Simulation summary

Cu3TaSe2S2 (Cmm2) by HSE06 → computed E$_g$ 2.62 eV